HSE06 on r2SCAN geometries predicts that brittle cleavage along a (111) sheet of Ti solutes occupying Si lattice sites in Si (Fd-3m, no. 227) (1.95 Ti per nm² or 1 per 4 primitive cells of the plane, neutral cell, cut between atomic planes 2.36 Å apart) (remark: not checked against measurements; may depend on the slab's thickness; less certain, as the guest may lift the face's reconstruction) has a relaxed ΔW_sep per Ti atom (bulk-to-surface E_seg, negative if embrittling) of -1.77 eV, a change in relaxed work of separation ΔW_sep/W_sep,0 relative to the pure crystal of -18.1 % and an ideal work of separation to form two relaxed surfaces of 2.51 J/m².
DFT-r2SCAN predicts that brittle cleavage along a (111) sheet of Ti solutes occupying Al lattice sites in Al (Fm-3m, no. 225) (3.63 Ti per nm² or 1 per 4 primitive cells of the plane, neutral cell, cut between atomic planes 2.30 Å apart) (remark: this method missed its lab check) has a relaxed ΔW_sep per Ti atom (bulk-to-surface E_seg, negative if embrittling) of 0.31 eV and a change in relaxed work of separation ΔW_sep/W_sep,0 relative to the pure crystal of 9.7 %.